DFT results

* AgAlSeS (space group I2₁2₁2₁, No. 24), (101) surface, outermost layer Se, subsurface Al and, on the other side, outermost layer Ag, subsurface S: DFT-r2SCAN mean surface energy 0.49 J/m², filled surface states above valence top 0.18 eV, mean tensile surface stress averaged over directions -0.1 N/m
* PrRe₄Si₂ (space group Cmmm, No. 65), (001) surface, outermost layer PrRe₂, subsurface Re₂Si₂ and, on the other side, outermost layer Re₂Si₂, subsurface PrRe₂: DFT-r2SCAN mean surface energy 2.67 J/m², mean tensile surface stress averaged over directions 1.0 N/m
* ZrCuSiP (space group P4/nmm), (001) surface, ending in 2 Cu over P and, on the other side, ending in P over Zr: DFT-r2SCAN mean surface energy 1.67 J/m², mean tensile surface stress averaged over directions 1.2 N/m
* InNb₃(PO₄)₆ (space group R3, No. 146), (101̄4) surface, outermost layer O (out of 3 O), subsurface O, 2 O, half a plane of P, O, half a plane of O and 2 P and, on the other side, outermost layer half a plane of O, subsurface O, 2 O, half a plane of P, 2 O (out of 3 O) and P₂O: DFT-r2SCAN mean surface energy 1.27 J/m², mean tensile surface stress averaged over directions 1.1 N/m
* NbRhPt₄ (space group Cmmm, No. 65), (110) surface, outermost layer Rh, subsurface Pt and, on the other side, outermost layer Pt, subsurface Pt and Nb: DFT-r2SCAN mean surface energy 2.46 J/m², mean tensile surface stress averaged over directions 2.6 N/m
* La₅RuTe₂ (space group Pbam, No. 55), (110) surface, outermost layer Te, subsurface 2 La and, on the other side, outermost layer La, subsurface La and Te: r²SCAN+rVV10 mean surface energy 0.85 J/m², mean tensile surface stress averaged over directions 0.7 N/m
* Ba₃Y₂WO₉ (space group P3̄m1, No. 164), (011̄1) surface, outermost layer Y₂WO₆, subsurface O and, on the other side, outermost layer O, subsurface Ba: DFT-r2SCAN mean surface energy 1.01 J/m², filled surface states above valence top 0.56 eV, mean tensile surface stress averaged over directions 1.2 N/m
* Cu2SiSe3 (space group Cc), (001) surface, ending in half a plane of Se over 2 Se and, on the other side, ending in half a plane of Se over 2 Cu: DFT-r2SCAN mean surface energy 0.54 J/m², mean tensile surface stress averaged over directions 0.0 N/m
* Hf₂PdSb₃ (space group P4̄m2, No. 115), (001) surface, outermost layer Sb, subsurface Hf: DFT-r2SCAN mean surface energy 0.74 J/m², mean tensile surface stress averaged over directions 1.3 N/m
* BaCrF4 (space group I4/mcm), (101) surface, ending in F over Ba and, on the other side, ending in F over Cr: r²SCAN+U mean surface energy 0.53 J/m², filled surface states above valence top 0.20 eV, mean tensile surface stress averaged over directions 0.4 N/m
* Cr₂AlC (space group R3m, No. 160), (011̄2) surface, outermost layer Cr, subsurface C, Cr and Al and, on the other side, outermost layer Al, subsurface Cr: DFT-r2SCAN mean surface energy 1.86 J/m², mean tensile surface stress averaged over directions 0.6 N/m
* Sc₄P₃S (space group Cmmm, No. 65), (010) surface, outermost layer Sc₂P₂, subsurface Sc₂PS and, on the other side, outermost layer Sc₂PS, subsurface Sc₂P₂: DFT-r2SCAN mean surface energy 0.81 J/m², mean tensile surface stress averaged over directions 1.7 N/m
* kesterite-type Cu₂ZnGeS₄, (112) surface, outermost layer S (out of 4 S), subsurface Cu₂ZnGe and, on the other side, outermost layer 3 S (out of 4 S), subsurface Cu₂ZnGe: DFT-r2SCAN mean surface energy 0.64 J/m², mean tensile surface stress averaged over directions -0.2 N/m
* Ca₄ZnGa₃ (space group Pmm2, No. 25), (001) surface, outermost layer Ca, subsurface Ga, Ga, Ca, Ca and Ga and, on the other side, outermost layer Ca, subsurface Zn: DFT-r2SCAN mean surface energy 0.53 J/m², mean tensile surface stress averaged over directions 0.9 N/m
* CaLaPdZn (space group Amm2, No. 38), (100) surface, outermost layer LaZn, subsurface CaPd and, on the other side, outermost layer CaPd, subsurface LaZn: DFT-r2SCAN mean surface energy 0.88 J/m², mean tensile surface stress averaged over directions 0.9 N/m
* Mo₂CrB₂ (space group P4/mbm, No. 127), (100) surface, outermost layer Cr, subsurface B and, on the other side, outermost layer B, subsurface Mo: DFT-r2SCAN mean surface energy 3.27 J/m², mean tensile surface stress averaged over directions 3.1 N/m
* antiperovskite Tb₃InN, (111) surface, outermost layer Tb₃In, subsurface N and, on the other side, outermost layer N, subsurface Tb₃In: DFT-r2SCAN mean surface energy 1.53 J/m², mean tensile surface stress averaged over directions 0.3 N/m
* Hg₂CdTe₂Se (space group Cmc2₁, No. 36), (110) surface, outermost layer HgTeSe, subsurface Cd and, on the other side, outermost layer HgTe, subsurface HgTe: r²SCAN+rVV10 mean surface energy 0.26 J/m², mean tensile surface stress averaged over directions 0.3 N/m
* BaAg₂Sn₂ (space group I4/mmm, No. 139), (001) surface, outermost layer Sn, subsurface 2 Ag and, on the other side, outermost layer Ba, subsurface Sn: DFT-r2SCAN mean surface energy 0.81 J/m², mean tensile surface stress averaged over directions -0.2 N/m
* Sr₂ScNbO₆ (space group P2₁/c, No. 14), (001) surface, outermost layer 2 O, subsurface ScNb and, on the other side, outermost layer Sr₂O₂, subsurface 2 O: DFT-r2SCAN mean surface energy 1.24 J/m², filled surface states above valence top 0.89 eV, mean tensile surface stress averaged over directions 1.3 N/m
* LiMgAsO₄ (space group Pnma, No. 62), (010) surface, outermost layer half a plane of Li, subsurface O: DFT-r2SCAN mean surface energy 0.81 J/m², filled surface states above valence top 0.58 eV, mean tensile surface stress averaged over directions 0.0 N/m
* ε-Cu3Sn (space group Cmcm), (130) surface, ending in Cu (out of Cu2Sn2) over CuSn (out of Cu3Sn), half a plane of Cu, half a plane of Cu2Sn2, Cu2Sn (out of Cu3Sn) and 4 Cu and, on the other side, ending in Cu (out of Cu3Sn) over half a plane of Cu2Sn2, half a plane of Cu, 2 Cu (out of Cu3Sn), CuSn2 (out of Cu2Sn2) and Cu3Sn: DFT-r2SCAN mean surface energy 1.05 J/m², mean tensile surface stress averaged over directions 1.5 N/m
* YMgTl (space group P6̄2m, No. 189), (112̄1) surface, outermost layer half a plane of MgTl, subsurface Y and, on the other side, outermost layer half a plane of MgTl, subsurface 2 Tl: DFT-r2SCAN mean surface energy 1.14 J/m², mean tensile surface stress averaged over directions 0.9 N/m
* FeTi₄S₈ (space group C2/m, No. 12), (201̄) surface, outermost layer 4 S, subsurface 4 Ti and, on the other side, outermost layer Fe, subsurface 4 S: DFT-r2SCAN mean surface energy 0.41 J/m², mean tensile surface stress averaged over directions -0.4 N/m